[DFT-r2SCAN] Re3C in R-3c, rhombohedral: shear elastic modulus = 176 GPa, Young's modulus = 458 GPa